BaIn3Ga (space group Cmcm, orthorhombic) was studied in r2SCAN, where its barium electric field gradient (Vzz) equals 3.32 ×10²¹ V/m², its barium electric field gradient (EFG) asymmetry parameter equals 0.00, its magnitude of CQ(Ba) equals 19.0 MHz, its highest ν_NQR(Ba) equals 9.48 MHz, its gallium electric field gradient (Vzz) equals -1.57 ×10²¹ V/m² and its gallium electric field gradient (EFG) asymmetry parameter equals 0.57.
thallium dodecahydro-closo-dodecaborate (space group Fm-3, cubic) was studied in r2SCAN, where its thallium electric field gradient (Vzz) equals 0.00 ×10²¹ V/m², its boron electric field gradient (Vzz) equals -0.73 ×10²¹ V/m², its boron electric field gradient (EFG) asymmetry parameter equals 0.11, its magnitude of CQ(B) equals 0.721 MHz, its highest ν_NQR(B) equals 0.361 MHz and its hydrogen electric field gradient (Vzz) equals 1.95 ×10²¹ V/m².
Cu5GaAl2 (space group I4/mmm) was studied in r2SCAN, where its gallium electric field gradient (Vzz) equals 0.73 ×10²¹ V/m², its gallium electric field gradient (EFG) asymmetry parameter equals 0.00, its magnitude of CQ(Ga) equals 3.02 MHz, its highest ν_NQR(Ga) equals 1.51 MHz, its aluminum electric field gradient (Vzz) equals -0.32 ×10²¹ V/m² and its aluminum electric field gradient (EFG) asymmetry parameter equals 0.00.
Within r2SCAN, Na4Np3TiS8 (space group R-3m, rhombohedral) is found to have a titanium electric field gradient (Vzz) of 5.21 ×10²¹ V/m², a titanium electric field gradient (EFG) asymmetry parameter of 0.86, a magnitude of CQ(Ti) of 31.1 MHz and a highest ν_NQR(Ti) of 6.13 MHz.
Fe3Al2 (space group Fdd2) was studied in r2SCAN, where its aluminum electric field gradient (Vzz) equals 0.84 ×10²¹ V/m², its aluminum electric field gradient (EFG) asymmetry parameter equals 0.51, its magnitude of CQ(Al) equals 2.99 MHz and its highest ν_NQR(Al) equals 0.858 MHz.
Mg2PdGa6 (space group C2/m, monoclinic) was studied in r2SCAN, where its magnesium electric field gradient (Vzz) equals 0.97 ×10²¹ V/m², its magnesium electric field gradient (EFG) asymmetry parameter equals 0.15, its magnitude of CQ(Mg) equals 4.64 MHz, its highest ν_NQR(Mg) equals 1.39 MHz, its palladium electric field gradient (Vzz) equals -2.33 ×10²¹ V/m² and its palladium electric field gradient (EFG) asymmetry parameter equals 0.03.
Sr3CaRh8 (space group R3m) was studied in r2SCAN, where its calcium electric field gradient (Vzz) equals -0.03 ×10²¹ V/m².
ZrNi9Al2 (space group P4/mmm, tetragonal) was studied in r2SCAN, where its zirconium electric field gradient (Vzz) equals 0.76 ×10²¹ V/m², its zirconium electric field gradient (EFG) asymmetry parameter equals 0.00, its magnitude of CQ(Zr) equals 3.21 MHz, its highest ν_NQR(Zr) equals 0.964 MHz, its aluminum electric field gradient (Vzz) equals -0.07 ×10²¹ V/m² and its aluminum electric field gradient (EFG) asymmetry parameter equals 0.00.
Ac2NI2Cl (space group Ibam, orthorhombic) was studied in r2SCAN+rVV10, where its iodine electric field gradient (Vzz) equals -7.17 ×10²¹ V/m², its iodine electric field gradient (EFG) asymmetry parameter equals 0.92, its magnitude of CQ(I) equals 119 MHz, its highest ν_NQR(I) equals 32.0 MHz, its chlorine electric field gradient (Vzz) equals 3.38 ×10²¹ V/m² and its chlorine electric field gradient (EFG) asymmetry parameter equals 0.28.
PdAs (space group Pnma, orthorhombic) was studied in r2SCAN, where its arsenic electric field gradient (Vzz) equals 4.88 ×10²¹ V/m², its arsenic electric field gradient (EFG) asymmetry parameter equals 0.47, its magnitude of CQ(As) equals 36.7 MHz and its highest ν_NQR(As) equals 19.0 MHz.
FePt5P (space group P4/mmm, tetragonal) was studied in r2SCAN, where its iron electric field gradient (Vzz) equals -0.95 ×10²¹ V/m², its iron electric field gradient (EFG) asymmetry parameter equals 0.75, its phosphorus electric field gradient (Vzz) equals 1.23 ×10²¹ V/m² and its phosphorus electric field gradient (EFG) asymmetry parameter equals 0.09.
Li6Pt2Cu (space group R-3m, rhombohedral) was studied in r2SCAN, where its lithium electric field gradient (Vzz) equals 0.10 ×10²¹ V/m², its lithium electric field gradient (EFG) asymmetry parameter equals 0.01, its magnitude of CQ(Li) equals 0.100 MHz, its highest ν_NQR(Li) equals 0.050 MHz, its copper electric field gradient (Vzz) equals -7.29 ×10²¹ V/m² and its copper electric field gradient (EFG) asymmetry parameter equals 0.00.
RbLaCdS3 (space group Cmcm, orthorhombic) was studied in r2SCAN+rVV10, where its rubidium electric field gradient (Vzz) equals -0.62 ×10²¹ V/m², its rubidium electric field gradient (EFG) asymmetry parameter equals 0.28, its magnitude of CQ(Rb) equals 2.00 MHz, its highest ν_NQR(Rb) equals 1.01 MHz, its lanthanum electric field gradient (Vzz) equals -6.61 ×10²¹ V/m² and its lanthanum electric field gradient (EFG) asymmetry parameter equals 1.
La3RuAl (space group P-1, triclinic) was studied in r2SCAN, where its ruthenium electric field gradient (Vzz) equals -11.9 ×10²¹ V/m², its ruthenium electric field gradient (EFG) asymmetry parameter equals 0.70, its magnitude of CQ(Ru) equals 132 MHz, its highest ν_NQR(Ru) equals 36.8 MHz, its aluminum electric field gradient (Vzz) equals 1.08 ×10²¹ V/m² and its aluminum electric field gradient (EFG) asymmetry parameter equals 0.67.
Within r2SCAN, Gd2WO6 (space group C2/c) is found to have a tungsten electric field gradient (Vzz) of 28.5 ×10²¹ V/m² and a tungsten electric field gradient (EFG) asymmetry parameter of 0.60.
Within r2SCAN, ScNiRuZn (space group Pmmm, orthorhombic) is found to have a zinc electric field gradient (Vzz) of -3.11 ×10²¹ V/m², a zinc electric field gradient (EFG) asymmetry parameter of 0.86, a magnitude of CQ(Zn) of 9.18 MHz and a highest ν_NQR(Zn) of 2.49 MHz.
Within r2SCAN+U+rVV10, Cs2CrBr6 (space group Fm-3m, cubic) is found to have a cesium electric field gradient (Vzz) of -0.01 ×10²¹ V/m², a chromium electric field gradient (Vzz) of 0.00 ×10²¹ V/m², a bromine electric field gradient (Vzz) of 14.7 ×10²¹ V/m², a bromine electric field gradient (EFG) asymmetry parameter of 0.01, a magnitude of CQ(Br) of 109 MHz and a highest ν_NQR(Br) of 54.7 MHz.
Within r2SCAN+U+rVV10, KZnVCl6 (space group C2/c, monoclinic) is found to have a potassium electric field gradient (Vzz) of -1.09 ×10²¹ V/m², a potassium electric field gradient (EFG) asymmetry parameter of 0.20, a magnitude of CQ(K) of 1.59 MHz, a highest ν_NQR(K) of 0.802 MHz, a zinc electric field gradient (Vzz) of 1.06 ×10²¹ V/m² and a zinc electric field gradient (EFG) asymmetry parameter of 0.14.
Within r2SCAN, GdOsRhSi2 (space group I-4m2, tetragonal) is found to have a gadolinium electric field gradient (Vzz) of -13.6 ×10²¹ V/m², a gadolinium electric field gradient (EFG) asymmetry parameter of 0.00, a magnitude of CQ(Gd) of 418 MHz, a highest ν_NQR(Gd) of 209 MHz, a rhodium electric field gradient (Vzz) of 3.47 ×10²¹ V/m² and a rhodium electric field gradient (EFG) asymmetry parameter of 0.00.
GdPoI (space group Pmmn, orthorhombic) was studied in r2SCAN+rVV10, where its gadolinium electric field gradient (Vzz) equals 4.77 ×10²¹ V/m², its gadolinium electric field gradient (EFG) asymmetry parameter equals 0.05, its magnitude of CQ(Gd) equals 146 MHz, its highest ν_NQR(Gd) equals 73.2 MHz, its polonium electric field gradient (Vzz) equals 5.38 ×10²¹ V/m² and its polonium electric field gradient (EFG) asymmetry parameter equals 0.71.
Within r2SCAN, Zr4CoPdAs2 (space group Pm, monoclinic) is found to have a cobalt electric field gradient (Vzz) of -3.92 ×10²¹ V/m², a cobalt electric field gradient (EFG) asymmetry parameter of 0.51, a magnitude of CQ(Co) of 39.8 MHz and a highest ν_NQR(Co) of 8.31 MHz.
CoSe5 (space group P2/m) was studied in r2SCAN, where its cobalt electric field gradient (Vzz) equals 0.98 ×10²¹ V/m², its cobalt electric field gradient (EFG) asymmetry parameter equals 0.36, its magnitude of CQ(Co) equals 10.0 MHz and its highest ν_NQR(Co) equals 2.11 MHz.
Rb3SiTe3 (space group C2/m, monoclinic) was studied in r2SCAN+rVV10, where its silicon electric field gradient (Vzz) equals -2.17 ×10²¹ V/m² and its silicon electric field gradient (EFG) asymmetry parameter equals 0.00.
Y2V2Co15 (space group R-3m) was studied in r2SCAN, where its yttrium electric field gradient (Vzz) equals 4.15 ×10²¹ V/m², its yttrium electric field gradient (EFG) asymmetry parameter equals 0.00, its vanadium electric field gradient (Vzz) equals 0.99 ×10²¹ V/m², its vanadium electric field gradient (EFG) asymmetry parameter equals 0.00, its magnitude of CQ(V) equals 1.25 MHz and its highest ν_NQR(V) equals 0.267 MHz.